First-principles data

| Compound | System | Functional | Remark | Result |
|---|---|---|---|---|
| intermediate in the aqueous cleavage of the Si-H bond of Si(SiH3)2F-H (a cluster model of silicon) by water | 3 further explicit waters, in pure water, associative path; at this point: adduct | ωB97M-V/SMD//B3LYP-D4 | - | WBI of the Si–H bond to the leaving group 0.90; central Si atomic charge (IAO) 0.77 e; intrinsic atomic orbital (IAO) charge of the departing hydrogen -0.18 e; Si–O Wiberg index for the newly created bond 0.42 |
| gas-phase dissociative ionization e⁻ + YH(vinyl)2 → YH(vinyl)⁺ + C2H3 + 2 e⁻ | - | ωB97M-V//ωB97X-D3(BJ) | not checked against measurements | thermochemical threshold Eth(0 K) 9.26 eV |
| F-decorated O vacancy near the interface of amorphous Al2O3 on amorphous InGaZnO4 | in the amorphous InGaZnO4, 2.4 Å away from interface 1 | r2SCAN | one site in one model; a nearby site is lower; a lower state of another sort isn't counted; a lower structure may be missing; not checked against measurements | binding energy of F relative to a free F atom (positive if bound), Fermi level at the VBM of amorphous InGaZnO4 4.16 eV; energy required to remove the F atom to a free atom, with the Fermi level at midgap of amorphous InGaZnO4 4.91 eV; energy gain on capture of a free F atom (positive if bound), Fermi level at the a-InGaZnO4 conduction band minimum 5.67 eV |
| clean (0001) surface of cobalt | reaction MoOCl4 → MoCl4* + O*, lateral cell area: 0.84 nm² | RPBE//r2SCAN+rVV10 | r2SCAN+rVV10 missed its lab check on barriers; other bonds change too; the adsorbed molecule has a nearly broken bond; the path was followed in a higher electronic state | surface reaction barrier starting from the adsorbed state 0.54 eV |
| AlCl3 adsorbed on amorphous SiO2 with 4.1 F per nm² | molecular adsorption, coverage 0.69 nm⁻² | RPA+rSE@PBEsol//r2SCAN+rVV10 | not checked against measurements; one small patch, and a learned potential made the glass; counts from the monomer, though the vapour can be largely dimers; the surface is metastable, as it has a lower form | adsorption energy, negative when adsorption is favourable -0.82 eV |
| CH2C(C)CH2* → CH2C(C)CH* + H* on Ru(10-11) | - | RPBE//rev-vdW-DF2 | - | activation barrier relative to the adsorbed reactant 0.71 eV |
| isolated P⁰–Ni⁰ atom pair | lowest-energy state found, zero impact parameter, as a function of c.m. collision energy | scalar-relativistic LDA | not checked against measurements | closest-approach distance at 1000 eV 0.4646 angstrom; closest-approach distance at 3000 eV 0.3112 angstrom |
| the reaction Ti(NH3)Br3* → TiBr3* + NH3* on N/Ti-terminated TiN(100) | - | harmonic transition-state theory on rev-vdW-DF2 | this method missed its lab check on barriers | log10 of the forward rate constant in s⁻¹ at 200 °C 5.2; log10 of the forward rate constant in s⁻¹ at 300 °C 6.5; log10 of the forward rate constant in s⁻¹ at 400 °C 7.4 |
| Si-I | substitutional Sc (ScSi), energetically preferred configuration in each charge state | HSE06 | - | trace of the relaxation volume tensor for q = -1, EF at the VBM 15.3 Å^3; V_rel (q = -1, EF = CBM) 18.1 Å^3; change in formation energy per unit tensile biaxial strain in the (001) plane for charge state -1 with the Fermi level at the valence band maximum -118 meV/%; strain derivative of the defect formation energy under uniaxial tension along [110], charge state -1, Fermi level at the VBM -55 meV/% |
| amorphous InGaZnO4 generated with a cooling rate of 3 K/ps | O atom (bonded to 2 In and 2 Zn at 1.97 to 2.22 Å), melt-quench model no. 1, without defects | LAK on r2SCAN geometries | such values missed their lab check; a learned potential made the glass | electric quadrupole coupling constant C_Q of the O-17 nucleus 3.66 MHz |
| gaseous AlH3(NHMe2) | name: (dimethylamine)trihydridoaluminium | binary-encounter-Bethe (BEB) theory on Hartree-Fock orbitals with an ωB97M-V threshold | not checked against measurements | total ionisation cross section σ_ion for 10 eV electrons 0.0620 Å²; total ionisation cross section σ_ion for 12 eV electrons 0.932 Å²; total ionisation cross section σ_ion for 15 eV electrons 2.34 Å²; total ionisation cross section σ_ion for 20 eV electrons 5.08 Å²; total ionisation cross section σ_ion for 30 eV electrons 8.97 Å²; total ionisation cross section σ_ion for 50 eV electrons 11.8 Å² |
| isolated Ga⁰–Te⁰ atom pair | vs. Ecm, classical scattering on the repulsive part of V(r), lowest state found | scalar-relativistic CCSD(T) | not checked against measurements | MTCS at 100 eV 4.55 Å²; MTCS at 300 eV 2.92 Å² |